Simulation summary

Task: estimate the r²SCAN result for Zn2GeSe4 [I-4].
Answer: elastic stiffness constant C11 68.8 GPa, elastic stiffness constant C12 39.5 GPa, elastic stiffness constant C13 30.5 GPa, elastic stiffness constant C33 64.8 GPa, elastic stiffness constant C44 33.1 GPa and elastic stiffness constant C66 43.7 GPa

Task: estimate the r²SCAN result for monoclinic BaSc2F8 [C2, no. 5].
Answer: elastic stiffness constant C44 34.5 GPa, elastic stiffness constant C55 24.0 GPa, elastic stiffness constant C66 27.5 GPa, elastic stiffness constant C15 -14.6 GPa, elastic stiffness constant C25 -6.8 GPa and elastic stiffness constant C35 7.3 GPa

Task: estimate the r²SCAN+rVV10 and r²SCAN result for orthorhombic La3AlS6 [Cmc21, no. 36].
Answer: elastic stiffness constant C11 107 GPa, elastic stiffness constant C12 42.4 GPa, elastic stiffness constant C13 46.7 GPa, elastic stiffness constant C22 97.1 GPa, elastic stiffness constant C23 40.6 GPa and elastic stiffness constant C33 118 GPa

Task: estimate the r²SCAN+rVV10 and r²SCAN result for MgCdSe2 [R3m].
Answer: elastic stiffness constant C11 78.5 GPa, elastic stiffness constant C12 41.8 GPa, elastic stiffness constant C13 36.6 GPa, elastic stiffness constant C33 82.5 GPa, elastic stiffness constant C44 13.4 GPa and elastic stiffness constant C14 -6.9 GPa

Task: estimate the r²SCAN+U and HSE06 result for monoclinic SrLaMnTaO6 [Pc, no. 7].
Answer: elastic stiffness constant C44 83.0 GPa, elastic stiffness constant C55 74.8 GPa, elastic stiffness constant C66 55.7 GPa, elastic stiffness constant C15 1.8 GPa, elastic stiffness constant C25 -4.2 GPa and elastic stiffness constant C35 4.6 GPa

Q: What does r²SCAN give for rhombohedral InNb3(PO4)6 [R3, no. 146]?
A: The elastic stiffness constant C11 is 125 GPa, the elastic stiffness constant C12 is 22.9 GPa, the elastic stiffness constant C13 is 42.3 GPa, the elastic stiffness constant C33 is 65.6 GPa, the elastic stiffness constant C44 is 48.0 GPa and the elastic stiffness constant C14 is -11.5 GPa.

Task: estimate the r²SCAN+rVV10 and r²SCAN result for tetragonal AgAlGeSe4 [I-4, no. 82].
Answer: elastic stiffness constant C11 54.4 GPa, elastic stiffness constant C12 19.8 GPa, elastic stiffness constant C13 35.0 GPa, elastic stiffness constant C33 51.8 GPa, elastic stiffness constant C44 25.2 GPa and elastic stiffness constant C66 18.8 GPa

Q: What does r²SCAN+rVV10 and r²SCAN give for tetragonal MgHgZn2Se4 [I-42m, no. 121]?
A: The elastic stiffness constant C11 is 73.7 GPa, the elastic stiffness constant C12 is 50.7 GPa, the elastic stiffness constant C13 is 51.4 GPa, the elastic stiffness constant C33 is 80.4 GPa, the elastic stiffness constant C44 is 28.0 GPa and the elastic stiffness constant C66 is 30.7 GPa.

Task: estimate the r²SCAN+rVV10 and r²SCAN result for Mg4CdTe5 [P3m1].
Answer: elastic stiffness constant C11 57.6 GPa, elastic stiffness constant C12 32.9 GPa, elastic stiffness constant C13 27.1 GPa, elastic stiffness constant C33 64.1 GPa, elastic stiffness constant C44 10.9 GPa and elastic stiffness constant C14 0.0 GPa

Q: What does r²SCAN+U and HSE06 give for rhombohedral Bi2MnPdO6 [R3, no. 146]?
A: The elastic stiffness constant C11 is 196 GPa, the elastic stiffness constant C12 is 121 GPa, the elastic stiffness constant C13 is 67.1 GPa, the elastic stiffness constant C33 is 131 GPa, the elastic stiffness constant C44 is 52.9 GPa and the elastic stiffness constant C14 is 4.1 GPa.

Q: What does r²SCAN and HSE06 give for monoclinic CuP3O9 [Cc, no. 9]?
A: The elastic stiffness constant C46 is 3.8 GPa.

Task: estimate the r²SCAN result for zinc blende ZnS [F-43m, no. 216].
Answer: elastic stiffness constant C11 108 GPa, elastic stiffness constant C12 64.4 GPa and elastic stiffness constant C44 50.1 GPa
As measured, it has a C11 of 104.6 GPa (cubic, 293 K), a C12 of 66.6 GPa (zincblende) and a C44 of 45.1 GPa (cubic, single crystal, 298 K, adiabatic).

Task: estimate the r²SCAN+rVV10 and r²SCAN result for orthorhombic Ba5As2O2 [Ima2, no. 46].
Answer: elastic stiffness constant C11 62.4 GPa, elastic stiffness constant C12 37.2 GPa, elastic stiffness constant C13 31.1 GPa, elastic stiffness constant C22 60.8 GPa, elastic stiffness constant C23 32.0 GPa and elastic stiffness constant C33 64.0 GPa

Q: What does r²SCAN+U and HSE06 give for monoclinic ScV2O6 [Cm, no. 8]?
A: The elastic stiffness constant C44 is 62.1 GPa, the elastic stiffness constant C55 is 48.7 GPa, the elastic stiffness constant C66 is 27.2 GPa, the elastic stiffness constant C15 is -35.3 GPa, the elastic stiffness constant C25 is 7.7 GPa and the elastic stiffness constant C35 is -42.0 GPa.

Q: What does r²SCAN give for chalcopyrite-type CuPN2?
A: The elastic stiffness constant C11 is 315 GPa, the elastic stiffness constant C12 is 152 GPa, the elastic stiffness constant C13 is 180 GPa, the elastic stiffness constant C33 is 357 GPa, the elastic stiffness constant C44 is 135 GPa and the elastic stiffness constant C66 is 128 GPa.

Task: estimate the r²SCAN+rVV10 and r²SCAN result for tetragonal MgInGaTe4 [I-4, no. 82].
Answer: elastic stiffness constant C11 43.2 GPa, elastic stiffness constant C12 23.2 GPa, elastic stiffness constant C13 23.8 GPa, elastic stiffness constant C33 43.3 GPa, elastic stiffness constant C44 22.7 GPa and elastic stiffness constant C66 23.1 GPa